anisotropic Eliashberg theory in r²SCAN run on PtPb (space group P63/mmc) finished: superconducting temperature by anisotropic Eliashberg theory in r2SCAN = 2.9 K
anisotropic Eliashberg theory in r²SCAN run on La7Te8 (space group Fm-3m) finished: superconducting temperature by anisotropic Eliashberg theory in r2SCAN = 0.0 K
anisotropic Eliashberg theory in r²SCAN run on Pd2PoTe (space group P-6m2) finished: superconducting temperature by anisotropic Eliashberg theory in r2SCAN = 2.3 K
anisotropic Eliashberg theory in r²SCAN run on rhombohedral Ac3Os (space group R-3c, no. 167) finished: superconducting temperature by anisotropic Eliashberg theory in r2SCAN = 0.0 K
anisotropic Eliashberg theory in r²SCAN run on NbAl3B8 (space group P6/mmm) finished: superconducting temperature by anisotropic Eliashberg theory in r2SCAN = 3.5 K
anisotropic Eliashberg theory in r²SCAN run on V5WSi2 (space group P-4m2) finished: superconducting temperature by anisotropic Eliashberg theory in r2SCAN = 19.4 K
anisotropic Eliashberg theory in r²SCAN run on rhombohedral C8Sc3Ti5 (space group R-3m, no. 166) finished: superconducting temperature by anisotropic Eliashberg theory in r2SCAN = 0.5 K
anisotropic Eliashberg theory in r²SCAN run on tetragonal CsNi2P2 (space group I4/mmm, no. 139) finished: superconducting temperature by anisotropic Eliashberg theory in r2SCAN = 1.3 K
anisotropic Eliashberg theory in r²SCAN run on BaPb (space group Cmcm) finished: superconducting temperature by anisotropic Eliashberg theory in r2SCAN = 0.0 K
anisotropic Eliashberg theory in r²SCAN run on monoclinic C3Ti5Zr (space group C2/m, no. 12) finished: superconducting temperature by anisotropic Eliashberg theory in r2SCAN = 0.4 K